Computed values

MgAl2O4 spinel (space group Fd-3m), Au on Mg's site / DFT-r2SCAN (remark: the spin is unsure) / unpaired electron count at charge +2: 1 / unpaired electron count at charge 0: 1 / unpaired electron count at charge -1: 0.0 / Au site-projected magnetic moment inside the PAW augmentation sphere, defect charge +2: 0.26 μB / Au site-projected magnetic moment inside the PAW augmentation sphere, defect charge 0: 0.50 μB
zircon (ZrSiO4), substitutional B impurity at the O site (B(O)) / DFT-r2SCAN (remark: the spin is unsure) / unpaired electron count at charge +5: 0.0 / unpaired electron count at charge +3: 0.0 / unpaired electron count at charge +2: 1 / unpaired electron count at charge +1: 0.0 / unpaired electron count at charge 0: 1 / unpaired electron count at charge -1: 2
α-As2Te3 (space group C2/m), Ag on As's site, on the 4i site with 6 Te neighbours at a mean 2.87 Å / r²SCAN+rVV10 (remark: the spin is unsure) / unpaired electron count at charge -1: 1 / unpaired electron count at charge -2: 0.0
rutile magnesium fluoride (space group P42/mnm), substitutional Ba impurity at the Mg site (Ba(Mg)) / DFT-r2SCAN / unpaired electron count at charge +1: 1 / unpaired electron count at charge 0: 0.0